DFT results

[r2SCAN meta-GGA] amorphous In-Ga-Zn-O (In:Ga:Zn = 2:3:1), O atom (bonded to 1 Ga and 3 Zn; 3.75 Å from the defect) at an O vacancy (charge 0; the missing O was bonded to 3 In; nearest metals In at 1.8 Å, In at 2.0 Å, In at 2.5 Å, Zn at 3.4 Å and Ga at 3.5 Å) (remark: not checked against measurements; a learned potential made the glass; with the core hole its sign may differ): initial-state O 1s core-level binding energy shift relative to the O average in the defect-free film = 0.52 eV, initial-state O 1s core-level binding energy shift relative to the same atom in the defect-free structure = 0.08 eV
[r2SCAN meta-GGA] amorphous Ga-Zn oxide (Ga:Zn = 1:1), O atom (bonded to 2 Ga and 1 Zn; to 1 Ga and 2 Zn without the defect; 3.83 Å from the defect) at an O vacancy (charge +2; the missing O was bonded to 2 Ga and 1 Zn; nearest metals Ga at 2.0 Å, Ga at 2.1 Å, Zn at 2.1 Å, Ga at 2.2 Å and Ga at 3.2 Å) (remark: not checked against measurements; a learned potential made the glass; includes a lasting rearrangement of the glass; without the cell's charged background, about 0.2 eV higher per unit of positive charge; with the core hole its sign may differ): initial-state O 1s core-level binding energy shift relative to the O average in the defect-free film = 0.20 eV, initial-state O 1s core-level binding energy shift relative to the same atom in the defect-free structure = 0.51 eV
[r2SCAN meta-GGA] amorphous In-Ga-O with In:Ga = 2:1, O atom (bonded to 2 In and 2 Ga; 2.51 Å from the defect) at interstitial H (charge +1; as a hydroxyl; nearest metals Ga at 2.4 Å, Ga at 2.4 Å, Ga at 2.4 Å, In at 2.8 Å and In at 2.9 Å) (remark: not checked against measurements; a learned potential made the glass; without the cell's charged background, about 0.2 eV higher per unit of positive charge; with the core hole its sign may differ): initial-state O 1s core-level binding energy shift relative to the O average in the defect-free film = 0.69 eV, initial-state O 1s core-level binding energy shift relative to the same atom in the defect-free structure = 0.31 eV
[r2SCAN meta-GGA] amorphous In-Ga-Zn-O (In:Ga:Zn = 5:1:6), O atom (bonded to 4 In; to 3 In without the defect; 3.64 Å from the defect) at interstitial H (charge +1; as a hydroxyl; nearest metals In at 2.6 Å, In at 2.7 Å, In at 2.7 Å, Zn at 2.9 Å and Ga at 2.9 Å) (remark: not checked against measurements; a learned potential made the glass; includes a lasting rearrangement of the glass; without the cell's charged background, about 0.2 eV higher per unit of positive charge; with the core hole its sign may differ): initial-state O 1s core-level binding energy shift relative to the O average in the defect-free film = -0.35 eV, initial-state O 1s core-level binding energy shift relative to the same atom in the defect-free structure = 0.29 eV
[r2SCAN meta-GGA] amorphous Ga-Zn-O with Ga:Zn = 5:1, O atom (bonded to 3 Ga; 2.65 Å from the defect) at interstitial H (charge -1; as H on metal; nearest metals Ga at 1.6 Å, Ga at 2.3 Å, Ga at 2.6 Å, Ga at 3.0 Å and Ga at 3.2 Å) (remark: not checked against measurements; a learned potential made the glass; usually not the lowest form at this charge; without the cell's charged background, about 0.2 eV higher per unit of positive charge; with the core hole its sign may differ): initial-state O 1s core-level binding energy shift relative to the O average in the defect-free film = -0.20 eV, initial-state O 1s core-level binding energy shift relative to the same atom in the defect-free structure = -0.02 eV
[r2SCAN meta-GGA] amorphous In-Ga-Zn-O (In:Ga:Zn = 1:4:1), O atom (bonded to 1 In, 1 Ga and 1 Zn; 1.98 Å from the defect) at interstitial H (charge -1; as a hydroxyl; nearest metals Ga at 2.4 Å, Ga at 2.6 Å, Zn at 2.7 Å, Ga at 2.8 Å and In at 3.0 Å) (remark: not checked against measurements; a learned potential made the glass; it may ionize in a larger cell; metals trap two of the electrons, and in HSE06 such forms are almost never as stable as charge +1; without the cell's charged background, about 0.2 eV higher per unit of positive charge; with the core hole its sign may differ): initial-state O 1s core-level binding energy shift relative to the O average in the defect-free film = -0.21 eV, initial-state O 1s core-level binding energy shift relative to the same atom in the defect-free structure = 0.13 eV
[r2SCAN meta-GGA] amorphous Ga-Zn-O with Ga:Zn = 1:5, O atom (neighbours Ga at 1.92 Å (which has 4 O), Zn at 1.93 Å (4 O), Zn at 2.10 Å (4 O), Zn at 2.13 Å (4 O)), defect-free, melt-quenched sample 5 (remark: not checked against measurements; a learned potential made the glass): initial-state O 1s core-level binding energy shift relative to the O average in the defect-free film = 0.19 eV
[r2SCAN meta-GGA] amorphous In-Zn-O with In:Zn = 2:1, O atom (bonded to 3 In and 2 Zn; to 3 In and 1 Zn without the defect; 2.77 Å from the defect) at an O vacancy holding two H (charge +2; as one H on metal and a hydroxyl; the missing O was bonded to 2 In and 2 Zn; nearest metals Zn at 2.2 Å, In at 2.2 Å, Zn at 2.3 Å, In at 2.6 Å and In at 2.9 Å) (remark: not checked against measurements; a learned potential made the glass; includes a lasting rearrangement of the glass; without the cell's charged background, about 0.2 eV higher per unit of positive charge; with the core hole its sign may differ): initial-state O 1s core-level binding energy shift relative to the O average in the defect-free film = 0.22 eV, initial-state O 1s core-level binding energy shift relative to the same atom in the defect-free structure = 0.11 eV